DFT results

Cleavage through a sheet of P on Cu sites in the (111) plane of Cu in Fm-3m (4.52 P per nm² or 1 per 4 primitive cells of the plane, neutral cell, cut between atomic planes 2.06 Å apart) was studied in RPBE on rescaled r2SCAN geometries (remark: not checked against measurements), where its relaxed cleavage energy (sum over both faces) equals 1.725 J m-2.
Cleavage through a sheet of Hf on Al sites in the (111) plane of Al in Fm-3m (3.63 Hf per nm² or 1 per 4 primitive cells of the plane, neutral cell, cut between atomic planes 2.30 Å apart) was studied in r²SCAN (remark: not checked against measurements), where its relaxed cleavage energy (sum over both faces) equals 2.05 J m-2.
Within r2SCAN on rescaled PBEsol geometries, brittle cleavage along a (0001) sheet of Fe solutes occupying Co lattice sites in cobalt in P6_3/mmc, #194 (4.78 Fe per nm² or 1 per 4 primitive cells of the plane, neutral cell, cut between atomic planes 1.98 Å apart) (remark: not checked against measurements) is found to have a relaxed cleavage energy (sum over both faces) of 4.43 J m-2.